- clean tungsten (110) surface, full inhibitor layer of 1-octanethiol (bound by OctSH → C8H17S* + ½ H2), supercell area 1.48 nm², surface density 6.1 molecules per nm²: r²SCAN+rVV10 work function 2.93 eV
- c-boron nitride, B(i) center, charge 0, spin 1/2, about C2v symmetry, nucleus: B with 3 N at 1.54 to 1.57 Å and 1 B at 1.55 Å, 2.33 Å from the atom with the most spin, mean of 2 alike: PBEsol on HSE06 geometries isotropic ¹¹B hyperfine coupling a 81.6 MHz, axial ¹¹B hyperfine coupling b (A∥ = a + 2b) 15.4 MHz, quadrupole coupling eQVzz/h of ¹¹B -1.66 MHz, net spin on the atom (in its Voronoi cell) 0.131 electrons
- β-silicon nitride, nearest-neighbor V(Si)–H(i) pair, charge -3, atom: N with 2 Si at 1.62 Å, 1.9 Å from the defect: r²SCAN ΔSCF (remark: such values missed their lab check) core-level N 1s binding-energy shift (relative to the same site in the perfect crystal) -4.02 eV, core-level N 1s binding-energy shift (relative to the mean over N's sites in the perfect crystal) -3.92 eV, initial-state part of the N 1s shift (relative to the same site in the perfect crystal) -3.87 eV, final-state (screening) part of the N 1s shift (relative to the same site in the perfect crystal) -0.15 eV
- rhombohedral ZnInGaO4 (indium gallium zinc oxide) (R3m, #160), Ce(Ga) center, under the most favourable growth conditions for the dopant, Δμ_Ce = -5.03 eV and Δμ_Ga = -0.8 eV relative to the elemental phases: r²SCAN with HSE06 band edges (remark: not checked against measurements) formation energy with Fermi level at valence band top (charge +1) -0.79 eV, formation energy with Fermi level in mid gap 0.72 eV
- cubic CoSi (cobalt monosilicide) (P213, #198), C atoms dispersed at random in the lattice interstices, c = 6.2/100 per lattice site: LDA on PBEsol geometries (remark: the interstitials may not be on their most stable site; a cell changed shape, which a film might not allow; not fully relaxed) density of states at the Fermi level 0.35 states/(eV atom)
- gas-phase reaction CH3CH2OH + Si(O)(OSiH3)3 → CH2CH2OH + Si(OH)(OSiH3)3, second reactant: a molecular model of a non-bridging oxygen, which is an Si-O radical; surface modeled: silica: transition-state theory with Eckart tunneling on PW6B95-D3(BJ)//ωB97X-D3(BJ) (remark: not checked against measurements; overstated, as the saddle lies below the reactants) log10 of the rate constant in cm³ molecule⁻¹ s⁻¹ (100 °C, high-pressure limit) -13.2, log10 of the rate constant in cm³ molecule⁻¹ s⁻¹ (200 °C, high-pressure limit) -13.9, log10 of the rate constant in cm³ molecule⁻¹ s⁻¹ (300 °C, high-pressure limit) -14.3, log10 of the rate constant in cm³ molecule⁻¹ s⁻¹ (400 °C, high-pressure limit) -14.5
- single Al adatom on monolayer MoS2 under 1.5% of biaxial tension: HSE06//r²SCAN+rVV10 (remark: the same calculation in r2SCAN+rVV10 missed its lab check on barriers; the program warned about an electronic state; may depend on the cell and k-mesh) hopping diffusion barrier in the easiest direction 0.250 eV
- electron capture by gaseous Al(O2CH)2 with loss of O2CH and rearrangement of the resulting Al(O2CH)⁻ ion: ωB97M-V//ωB97X-D3(BJ) (remark: not checked against measurements) thermochemical threshold energy at 0 K 3.75 eV